Formula, System, Theory, Remark, Result
"InGaZnO₄ (amorphous, quench rate = 270 K/ps)", "O atom (neighbours Zn at 2.00 Å (which has 4 O), Zn at 2.00 Å (4 O), In at 2.11 Å (4 O), In at 2.16 Å (5 O); 2.52 Å from the defect) at an O vacancy holding one H (charge +1; as H on metal; the missing O was bonded to 1 In, 1 Ga and 1 Zn; nearest metals Ga at 2.0 Å, In at 2.1 Å, Zn at 2.7 Å, In at 3.1 Å and Ga at 3.4 Å)", HSE06 on r2SCAN geometries, "such values missed their lab check; a learned potential made the glass; the sign means little, as η is near 1", quadrupole coupling C_Q of ¹⁷O 1.36 MHz; field-gradient asymmetry η 0.90
amorphous In-Ga-Zn oxide (In:Ga:Zn = 5:1:3), "O atom (bonded to 3 In at 2.02 to 2.11 Å), defect-free, quenched sample 2", r2SCAN with semicore states, such values missed their lab check; a learned potential made the glass, quadrupole coupling C_Q of ¹⁷O 4.27 MHz
amorphous In-Ga-Zn oxide (In:Ga:Zn = 1:1:2), "O atom (bonded to 1 In and 3 Zn; 3.07 Å from the defect) at an O vacancy (charge 0; the missing O was bonded to 1 In and 2 Ga; nearest metals Ga at 1.5 Å, Ga at 1.6 Å, In at 2.3 Å, Zn at 3.1 Å and Ga at 3.4 Å)", LAK on r2SCAN geometries, such values missed their lab check; a learned potential made the glass, quadrupole coupling C_Q of ¹⁷O -2.13 MHz
amorphous indium gallium zinc oxide with an atomic ratio of In:Ga:Zn = 5:1:6, "O atom (bonded to 3 In and 1 Zn; 3.84 Å from the defect) at an O vacancy (charge +2; the missing O was bonded to 4 In; nearest metals In at 1.7 Å, In at 2.1 Å, In at 2.3 Å, In at 2.5 Å and Zn at 3.2 Å)", LAK on r2SCAN geometries, such values missed their lab check; a learned potential made the glass; includes a lasting rearrangement of the glass, quadrupole coupling C_Q of ¹⁷O 2.37 MHz
amorphous InGaO_x (In/Ga = 1/1), "O atom (bonded to 2 In and 1 Ga; 3.09 Å from the defect) at an O vacancy holding one H (charge -1; as H on metal; the missing O was bonded to 2 In and 1 Ga; nearest metals Ga at 1.7 Å, In at 2.3 Å, In at 2.4 Å, Ga at 3.1 Å and In at 3.2 Å)", r2SCAN, "such values missed their lab check; a learned potential made the glass; metals trap two of the electrons, and in HSE06 such forms are almost never as stable as charge +1", quadrupole coupling C_Q of ¹⁷O 4.97 MHz; field-gradient asymmetry η 0.12
amorphous indium gallium zinc oxide with an atomic ratio of In:Ga:Zn = 2:1:2, "O atom (neighbours Ga at 1.82 Å (which has 4 O), Zn at 2.01 Å (4 O), In at 2.08 Å (4 O); 2.77 Å from the defect) at an O vacancy (charge +2; the missing O was bonded to 1 Ga and 3 Zn; nearest metals Ga at 2.1 Å, Zn at 2.2 Å, Zn at 2.3 Å, Zn at 2.7 Å and Zn at 3.2 Å)", r2SCAN, such values missed their lab check; a learned potential made the glass; includes a lasting rearrangement of the glass, quadrupole coupling C_Q of ¹⁷O 5.23 MHz; field-gradient asymmetry η 0.81
a-Ga₂O₃, "O atom (bonded to 3 Ga; 2.00 Å from the defect) at interstitial H (charge -1; as a hydroxyl; nearest metals Ga at 2.6 Å, Ga at 2.6 Å, Ga at 2.8 Å, Ga at 2.9 Å and Ga at 3.1 Å)", r2SCAN, "such values missed their lab check; a learned potential made the glass; metals trap two of the electrons, and in HSE06 such forms are almost never as stable as charge +1; includes a lasting rearrangement of the glass", quadrupole coupling C_Q of ¹⁷O 3.56 MHz; field-gradient asymmetry η 0.20
amorphous In-Ga-Zn oxide (In:Ga:Zn = 4:1:1), "O atom (bonded to 3 In at 2.04 to 2.17 Å), defect-free, quenched sample 3", HSE06 on r2SCAN geometries, "such values missed their lab check; a learned potential made the glass; the sign means little, as η is near 1", quadrupole coupling C_Q of ¹⁷O -4.38 MHz
amorphous InGaO_x (In/Ga = 2/1), "O atom (neighbours Ga at 1.93 Å (which has 5 O), In at 2.11 Å (6 O), In at 2.18 Å (5 O); 1.87 Å from the defect) at an O vacancy (charge +2; the missing O was bonded to 3 In and 1 Ga; nearest metals Ga at 2.1 Å, In at 2.2 Å, In at 2.6 Å, In at 2.6 Å and Ga at 3.3 Å)", HSE06 on r2SCAN geometries, such values missed their lab check; a learned potential made the glass, quadrupole coupling C_Q of ¹⁷O 2.56 MHz; field-gradient asymmetry η 0.47
amorphous indium gallium zinc oxide with an atomic ratio of In:Ga:Zn = 2:1:1, "O atom (bonded to 4 In; 2.99 Å from the defect) at interstitial H (charge -1; as H on metal; nearest metals In at 1.8 Å, In at 1.9 Å, Ga at 2.8 Å, In at 3.4 Å and Ga at 3.5 Å)", HSE06 on r2SCAN geometries, "such values missed their lab check; a learned potential made the glass; usually not the lowest form at this charge; the sign means little, as η is near 1", quadrupole coupling C_Q of ¹⁷O 2.13 MHz
amorphous indium gallium zinc oxide with an atomic ratio of In:Ga:Zn = 1:2:1, "O atom (bonded to 2 In and 2 Ga at 1.86 to 2.32 Å), defect-free, quenched sample 3", HSE06 on r2SCAN geometries, such values missed their lab check; a learned potential made the glass, quadrupole coupling C_Q of ¹⁷O 2.32 MHz
amorphous indium gallium zinc oxide with an atomic ratio of In:Ga:Zn = 1:1:4, "O atom (bonded to 2 Ga and 2 Zn; 3.79 Å from the defect) at interstitial H (charge +1; as a hydroxyl; nearest metals Zn at 2.3 Å, Ga at 2.4 Å, Ga at 2.7 Å, Zn at 2.8 Å and Zn at 3.2 Å)", HSE06 on r2SCAN geometries, such values missed their lab check; a learned potential made the glass; includes a lasting rearrangement of the glass, quadrupole coupling C_Q of ¹⁷O 3.78 MHz
amorphous In-Ga-Zn oxide (In:Ga:Zn = 3:1:2), "O atom (bonded to 2 In and 2 Zn; 2.68 Å from the defect) at interstitial H (charge +1; as a hydroxyl; nearest metals Zn at 2.3 Å, Zn at 2.3 Å, Zn at 2.5 Å, In at 2.6 Å and In at 2.7 Å)", LAK on r2SCAN geometries, "such values missed their lab check; a learned potential made the glass; the sign means little, as η is near 1", quadrupole coupling C_Q of ¹⁷O -1.79 MHz
amorphous indium gallium zinc oxide with an atomic ratio of In:Ga:Zn = 1:3:6, "O atom (bonded to 2 Ga and 1 Zn; 3.90 Å from the defect) at interstitial H (charge +1; as a hydroxyl; nearest metals Zn at 2.2 Å, Zn at 2.4 Å, Zn at 2.4 Å, Ga at 2.6 Å and Zn at 2.8 Å)", LAK on r2SCAN geometries, such values missed their lab check; a learned potential made the glass; includes a lasting rearrangement of the glass, quadrupole coupling C_Q of ¹⁷O 4.64 MHz